Calculated properties

* Ta<sub>5</sub>Pd intermetallic (P4/mmm): r2SCAN+rVV10 mean atomic volume 17.3 Å3/atom
* Si<sub>3</sub>C<sub>2</sub>Ge (P-4m2), neutral C self-interstitial, relative to the pure elements, supercell of 48 atoms: r2SCAN+D3(BJ)+SOC (remark: doubtful: it includes the strain energy of another functional's geometry) defect formation energy 2.56 eV
* SrWGaO5 (C2/c): PET-MAD-S 1.6 (machine-learned potential) polycrystalline shear modulus in the Voigt-Reuss-Hill approximation 49.77 GPa, Hill Young's modulus E<sub>H</sub> 130.7 GPa, ν<sub>H</sub> 0.313, longitudinal sound velocity v<sub>l</sub> (polycrystalline) 5.302 km s⁻¹, polycrystalline transverse sound velocity 2.768 km s⁻¹, Debye characteristic temperature from elastic data 387.6 K
* V<sub>3</sub>Fe<sub>2</sub> intermetallic (P4/mmm), (110)-oriented surface, thickness t = 8.1 Å: r2SCAN+rVV10 (remark: doubtful) magnetization M 0.15 μ_B/atom
* gamma titanium aluminide, Ga atom occupying an Al lattice site, site fraction 1/16: LDA density of states within about 0.4 eV of the Fermi energy 0.889 states/eV per atom
* CdZnGeO<sub>4</sub> (Cm), N atom occupying an O lattice site (site 4 of 8), 12.5% N doping: HSE06 computed largest spacing between adjacent energy levels near the Fermi level 1.388 eV, computed energy separation between the highest filled and lowest empty states 1.388 eV, total magnetic moment per cell 1 Bohr magnetons, largest atomic spin magnetic moment 0.628 Bohr magnetons
* RuCoNi<sub>2</sub> intermetallic (P-6m2), (11-20)-oriented surface, thickness t = 7.6 Å: BEEF-vdW work function 4.73 eV
* BaSrMgPd (R3m), (11-20) surface, 9.1 Å film: HSE06 computed bandgap energy 0.00 eV